Simulation summary

Compound & Case & Functional & Remark & Result \\
\hline
HfO2/SiO2 on Si(001) & Si dangling bond (backed by two Si and one O) with added F (charge 0; 0.2 Å into the Si from the Si/SiO2 interface at the channel's upper face; nearest its centre are F at 0.8 Å, Si at 0.8 Å and O at 2.1 Å) in a stack & PBEsol on HSE06 geometries & atoms' shifts narrowly missed their lab check; one small model of the interface & initial-state contribution to the defect-induced Si 2p binding-energy shift of an atom 3.9 Å from the defect's center -0.03 eV; initial-state contribution to the defect-induced O 1s binding-energy shift of an atom 3.9 Å from the defect's center -0.04 eV; mean initial-state Si 2p core-level shift (CLS) in binding energy due to the defect for 2 atoms at 4.3 Å from its centre 0.03 eV; initial-state contribution to the defect-induced Si 2p binding-energy shift of an atom 4.4 Å from the defect's center -0.02 eV \\
model structure 3 for the SiO$_{2}$-on-Si(001) system & regular Si-Si bond with added 2 F (charge 0; 0.6 Å into the Si from the interface; nearest its centre are Si at 1.3 Å, O at 1.6 Å and O at 1.6 Å) in a stack & PBEsol on HSE06 geometries & atoms' shifts narrowly missed their lab check; one small model of the interface; atoms move off their sites & initial-state contribution to the defect-induced Si 2p binding-energy shift of an atom 3.1 Å from the defect's center 0.27 eV; initial-state contribution to the defect-induced Si 2p binding-energy shift of an atom 3.2 Å from the defect's center 0.04 eV; initial-state contribution to the defect-induced Si 2p binding-energy shift of an atom 3.5 Å from the defect's center 0.52 eV; initial-state contribution to the defect-induced Si 2p binding-energy shift of an atom 3.6 Å from the defect's center 0.21 eV; initial-state contribution to the defect-induced Si 2p binding-energy shift of an atom 4.0 Å from the defect's center -0.01 eV; defect-induced O 1s core-level binding energy shift (initial-state approximation, single atom at 4.1 Å from the defect centre, lower-valued of 2 groups there) -0.13 eV \\